With r2SCAN, we obtain for a Zn atom (bonded to 4 O; 3.79 Å from the defect) at an O vacancy holding one H (charge -1; as H on metal; the missing O was bonded to 1 In, 1 Ga and 1 Zn; nearest metals Ga at 1.7 Å, In at 2.2 Å, Zn at 2.4 Å, Zn at 3.1 Å and Zn at 3.2 Å) in amorphous indium gallium zinc oxide with an atomic ratio of In:Ga:Zn = 1:1:2 (remark: not checked against measurements; a learned potential made the glass; it may ionize in a larger cell; metals trap two of the electrons, and in HSE06 such forms are almost never as stable as charge +1; without the cell's charged background, about 0.2 eV higher per unit of positive charge; with the core hole its sign may differ) an initial-state Zn 1s binding-energy shift (relative to its element's mean in the defect-free film) of -0.04 eV and an initial-state Zn 1s binding-energy shift (relative to the same atom without the defect) of 0.00 eV.
Calculations on a Zn atom (bonded to 4 O and 1 H; to 4 O without the defect; 2.06 Å from the defect) at interstitial H (charge -1; as H on metal; nearest metals Ga at 1.5 Å, Zn at 2.1 Å, Ga at 2.5 Å, Ga at 2.8 Å and Ga at 2.9 Å) in amorphous Ga-Zn-O with Ga:Zn = 5:1 with r2SCAN (remark: not checked against measurements; a learned potential made the glass; usually not the lowest form at this charge; without the cell's charged background, about 0.2 eV higher per unit of positive charge; with the core hole its sign may differ) yield an initial-state Zn 1s binding-energy shift (relative to its element's mean in the defect-free film) of -0.14 eV and an initial-state Zn 1s binding-energy shift (relative to the same atom without the defect) of 0.16 eV.
Calculations on a Zn atom (bonded to 4 O; 3.95 Å from the defect) at an O vacancy with one H 3.7 Å away (charge -1; as H on metal; the missing O was bonded to 1 In, 1 Ga and 1 Zn; the metals nearest to the vacant site are In at 2.2 Å, In at 2.6 Å, Ga at 3.3 Å, Zn at 3.6 Å and Ga at 3.8 Å) in amorphous indium gallium zinc oxide with an atomic ratio of In:Ga:Zn = 2:1:1 with r2SCAN (remark: not checked against measurements; a learned potential made the glass; it may ionize in a larger cell; metals trap two of the electrons, and in HSE06 such forms are almost never as stable as charge +1; includes a lasting rearrangement of the glass; without the cell's charged background, about 0.2 eV higher per unit of positive charge; with the core hole its sign may differ) yield an initial-state Zn 1s binding-energy shift (relative to its element's mean in the defect-free film) of -0.17 eV and an initial-state Zn 1s binding-energy shift (relative to the same atom without the defect) of -0.11 eV.
With r2SCAN, we obtain for a Zn atom (bonded to 4 O; 3.68 Å from the defect) at an O vacancy (charge 0; the missing O was bonded to 2 Ga and 1 Zn; nearest metals Ga at 1.0 Å, Ga at 2.0 Å, Zn at 2.4 Å, Zn at 3.1 Å and Zn at 3.6 Å) in amorphous indium gallium zinc oxide with an atomic ratio of In:Ga:Zn = 1:3:6 (remark: not checked against measurements; a learned potential made the glass; with the core hole its sign may differ) an initial-state Zn 1s binding-energy shift (relative to its element's mean in the defect-free film) of 0.46 eV and an initial-state Zn 1s binding-energy shift (relative to the same atom without the defect) of -0.23 eV.
Calculations on a Zn atom (bonded to 4 O and 1 H; to 4 O without the defect; 2.22 Å from the defect) at interstitial H (charge -1; as H on metal; nearest metals Zn at 1.7 Å, Zn at 1.8 Å, Zn at 2.2 Å, Zn at 2.7 Å and Zn at 2.7 Å) in amorphous In-Zn-O with In:Zn = 1:5 with r2SCAN (remark: not checked against measurements; a learned potential made the glass; usually not the lowest form at this charge; without the cell's charged background, about 0.2 eV higher per unit of positive charge; with the core hole its sign may differ) yield an initial-state Zn 1s binding-energy shift (relative to its element's mean in the defect-free film) of -0.04 eV and an initial-state Zn 1s binding-energy shift (relative to the same atom without the defect) of -0.10 eV.
With r2SCAN, we obtain for a Zn atom (bonded to 4 O; 3.24 Å from the defect) at an O vacancy holding one H (charge -1; as H on metal; the missing O was bonded to 2 Ga and 2 Zn; nearest metals Ga at 1.7 Å, Zn at 2.1 Å, Ga at 2.3 Å, Zn at 2.4 Å and Zn at 2.8 Å) in amorphous Ga-Zn-O with Ga:Zn = 1:1 (remark: not checked against measurements; a learned potential made the glass; it may ionize in a larger cell; metals trap two of the electrons; without the cell's charged background, about 0.2 eV higher per unit of positive charge; with the core hole its sign may differ) an initial-state Zn 1s binding-energy shift (relative to its element's mean in the defect-free film) of -0.43 eV and an initial-state Zn 1s binding-energy shift (relative to the same atom without the defect) of -0.29 eV.
With r2SCAN, we obtain for a Zn atom (bonded to 5 O; 2.06 Å from the defect) at an O vacancy (charge +2; the missing O was bonded to 1 In and 3 Zn; nearest metals Zn at 1.9 Å, Zn at 2.1 Å, In at 2.5 Å, Zn at 2.6 Å and Zn at 3.1 Å) in amorphous In-Ga-Zn oxide (In:Ga:Zn = 2:1:3) (remark: not checked against measurements; a learned potential made the glass; without the cell's charged background, about 0.2 eV higher per unit of positive charge; with the core hole its sign may differ) an initial-state Zn 1s binding-energy shift (relative to its element's mean in the defect-free film) of -0.25 eV and an initial-state Zn 1s binding-energy shift (relative to the same atom without the defect) of 0.29 eV.
With r2SCAN, we obtain for a Zn atom (bonded to 4 O; 3.06 Å from the defect) at interstitial H (charge +1; as a hydroxyl; nearest metals Zn at 2.4 Å, Zn at 2.6 Å, Zn at 3.1 Å, Ga at 3.1 Å and Zn at 3.1 Å) in amorphous Ga-Zn-O with Ga:Zn = 1:5 (remark: not checked against measurements; a learned potential made the glass; without the cell's charged background, about 0.2 eV higher per unit of positive charge; with the core hole its sign may differ) an initial-state Zn 1s binding-energy shift (relative to its element's mean in the defect-free film) of 0.00 eV and an initial-state Zn 1s binding-energy shift (relative to the same atom without the defect) of 0.12 eV.
With r2SCAN, we obtain for a Zn atom (bonded to 4 O and 1 H; to 4 O without the defect; 2.04 Å from the defect) at an O vacancy with one H 4.2 Å away (charge -1; as H on metal; the missing O was bonded to 1 In and 3 Zn; the metals nearest to the vacant site are Ga at 1.5 Å, In at 1.8 Å, Zn at 2.5 Å, Zn at 2.6 Å and Zn at 3.3 Å) in amorphous In-Ga-Zn oxide (In:Ga:Zn = 1:1:4) (remark: not checked against measurements; a learned potential made the glass; metals trap two of the electrons, and in HSE06 such forms are almost never as stable as charge +1; without the cell's charged background, about 0.2 eV higher per unit of positive charge; with the core hole its sign may differ) an initial-state Zn 1s binding-energy shift (relative to its element's mean in the defect-free film) of -0.17 eV and an initial-state Zn 1s binding-energy shift (relative to the same atom without the defect) of 0.35 eV.
Calculations on a Zn atom (bonded to 4 O; 2.76 Å from the defect) at interstitial H (charge -1; as a hydroxyl; nearest metals Zn at 2.3 Å, Zn at 2.4 Å, Zn at 2.5 Å, In at 2.5 Å and Zn at 2.8 Å) in amorphous indium gallium zinc oxide with an atomic ratio of In:Ga:Zn = 5:1:6 with r2SCAN (remark: not checked against measurements; a learned potential made the glass; it may ionize in a larger cell; metals trap two of the electrons, and in HSE06 such forms are almost never as stable as charge +1; without the cell's charged background, about 0.2 eV higher per unit of positive charge; with the core hole its sign may differ) yield an initial-state Zn 1s binding-energy shift (relative to its element's mean in the defect-free film) of -0.25 eV and an initial-state Zn 1s binding-energy shift (relative to the same atom without the defect) of -0.02 eV.
With r2SCAN, we obtain for a Zn atom (neighbours O at 1.95, 1.96 and 2.03 Å; H at 1.60 Å; nearest metal Zn at 2.69 Å; 1.6 Å from the defect) at interstitial H (charge -1; as H on metal; nearest metals Zn at 1.6 Å, In at 1.8 Å, Zn at 2.4 Å, Zn at 2.9 Å and Zn at 3.1 Å) in amorphous In-Zn oxide (In:Zn = 1:2) (remark: not checked against measurements; a learned potential made the glass; usually not the lowest form at this charge; without the cell's charged background, about 0.2 eV higher per unit of positive charge; with the core hole its sign may differ) an initial-state Zn 1s binding-energy shift (relative to its element's mean in the defect-free film) of 0.47 eV and an initial-state Zn 1s binding-energy shift (relative to the same atom without the defect) of -0.28 eV.
Calculations on a Zn atom (bonded to 4 O; 2.42 Å from the defect) at an O vacancy holding two H (charge +2; as one H on metal and a hydroxyl; the missing O was bonded to 1 Ga and 3 Zn; nearest metals Zn at 1.7 Å, Zn at 2.0 Å, Zn at 2.9 Å, Ga at 3.0 Å and Zn at 3.1 Å) in amorphous Ga-Zn-O with Ga:Zn = 1:2 with r2SCAN (remark: not checked against measurements; a learned potential made the glass; includes a lasting rearrangement of the glass; without the cell's charged background, about 0.2 eV higher per unit of positive charge; with the core hole its sign may differ) yield an initial-state Zn 1s binding-energy shift (relative to its element's mean in the defect-free film) of 0.01 eV and an initial-state Zn 1s binding-energy shift (relative to the same atom without the defect) of 0.37 eV.
With r2SCAN, we obtain for a Zn atom (bonded to 4 O; 4.00 Å from the defect) at interstitial H (charge +1; as a hydroxyl; nearest metals Zn at 2.5 Å, In at 2.7 Å, Zn at 2.7 Å, In at 2.8 Å and Ga at 3.1 Å) in amorphous In-Ga-Zn oxide (In:Ga:Zn = 2:3:1) (remark: not checked against measurements; a learned potential made the glass; includes a lasting rearrangement of the glass; without the cell's charged background, about 0.2 eV higher per unit of positive charge; with the core hole its sign may differ) an initial-state Zn 1s binding-energy shift (relative to its element's mean in the defect-free film) of 0.33 eV and an initial-state Zn 1s binding-energy shift (relative to the same atom without the defect) of 0.31 eV.
With r2SCAN, we obtain for a Zn atom (bonded to 3 O; to 4 O without the defect; 2.53 Å from the defect) at an O vacancy with one H 3.7 Å away (charge -1; as H on metal; the missing O was bonded to 1 In and 2 Zn; the metals nearest to the vacant site are In at 1.7 Å, Zn at 1.8 Å, Zn at 1.9 Å, Zn at 2.5 Å and Zn at 3.2 Å) in amorphous InGaZnO4 of low density (5.24 g/cm³) (remark: not checked against measurements; a learned potential made the glass; metals trap two of the electrons, and in HSE06 such forms are almost never as stable as charge +1; without the cell's charged background, about 0.2 eV higher per unit of positive charge; with the core hole its sign may differ) an initial-state Zn 1s binding-energy shift (relative to its element's mean in the defect-free film) of 0.62 eV and an initial-state Zn 1s binding-energy shift (relative to the same atom without the defect) of 0.73 eV.
Calculations on a Zn atom (bonded to 4 O; 3.73 Å from the defect) at interstitial H (charge -1; as H on metal; nearest metals Ga at 1.6 Å, Ga at 2.7 Å, Zn at 2.8 Å, Zn at 3.0 Å and Ga at 3.0 Å) in amorphous Ga-Zn oxide (Ga:Zn = 2:1) with r2SCAN (remark: not checked against measurements; a learned potential made the glass; usually not the lowest form at this charge; includes a lasting rearrangement of the glass; without the cell's charged background, about 0.2 eV higher per unit of positive charge; with the core hole its sign may differ) yield an initial-state Zn 1s binding-energy shift (relative to its element's mean in the defect-free film) of -0.20 eV and an initial-state Zn 1s binding-energy shift (relative to the same atom without the defect) of -0.02 eV.
Calculations on a Zn atom (bonded to 4 O; 2.79 Å from the defect) at interstitial H (charge -1; as H on metal; nearest metals Ga at 1.8 Å, Zn at 1.8 Å, Zn at 2.8 Å, In at 2.9 Å and Ga at 3.1 Å) in amorphous indium gallium zinc oxide with an atomic ratio of In:Ga:Zn = 1:3:2 with r2SCAN (remark: not checked against measurements; a learned potential made the glass; usually not the lowest form at this charge; without the cell's charged background, about 0.2 eV higher per unit of positive charge; with the core hole its sign may differ) yield an initial-state Zn 1s binding-energy shift (relative to its element's mean in the defect-free film) of -0.20 eV and an initial-state Zn 1s binding-energy shift (relative to the same atom without the defect) of -0.10 eV.